First-principles data

AgAu₄In (P-6m2) was studied in PBE (remark: doubtful: it includes the strain energy of another functional's geometry), where its E_form equals -0.04 eV/atom.
Within MACE-MPA-0 (machine-learned potential), Li₂CeYSe₄ (C2/m) is found to have an E_form of -1.65 eV/atom.
Within MACE-MPA-0+D3(BJ) (machine-learned potential), AuCu₇O₄ (P2/m) is found to have an E_form of -0.35 eV/atom.
DyFeCo₄ (P-6m2) was studied in PET-OMat-S (machine-learned potential), where its E_form equals -0.13 eV/atom.
MnFeCo₃Pd₃ (Pmmm) was studied in PET-OMat-S (machine-learned potential), where its E_form equals 0.00 eV/atom.
Within LDA, Cd3S2Se (P3m1) is found to have an E_form of -0.63 eV/atom.
Within PBEsol, CoCuSi₂ (Pmc2₁) is found to have an E_form of -0.33 eV/atom.
Within PBE+U, Rb₂Na₃VO₄ (Ibam) is found to have an E_form of -1.70 eV/atom.
LiAgH2 (Pmn21) was studied in PBE, where its E_form equals -0.13 eV/atom.
Within r2SCAN, NaSbTe2 (P3m1) is found to have an E_form of -0.41 eV/atom.
Within PBE, CsW₂Se₆ (Fd-3m) is found to have an E_form of -0.24 eV/atom.
Within PET-OMat-S+D3(BJ) (machine-learned potential), CdMnS2 (Cm) is found to have an E_form of -0.68 eV/atom.
alpha-quartz SiO2 (P3221) was studied in MS2 (remark: doubtful: it includes the strain energy of another functional's geometry), where its E_form equals -2.69 eV/atom. In experiments on it, the formation enthalpy is -911 kJ/mol (α quartz, 298.15 K).
Pb2HgF6 (I4/mmm) was studied in PBEsol, where its E_form equals -1.92 eV/atom.
Rb₃La₂P₃ (R-3m) was studied in PET-OMAD-S (machine-learned potential), where its E_form equals -0.45 eV/atom.
MnVNP (Cc) was studied in LDA, where its E_form equals -0.86 eV/atom.